First-principles data

BaCdO2 (space group P4/mmm, tetragonal); r2SCAN (remark: doubtful: it includes the strain energy of another functional's geometry); E_mix (ref. CdO and BaO, both Fm-3m) 210.6 meV/atom
Ba3CdO4 (space group Pm-3m, cubic); PET-OMAD-S (machine-learned potential) (remark: doubtful: the cell and its end members may not have kept one structure); E_mix (ref. CdO and BaO, both Fm-3m) 118.6 meV/atom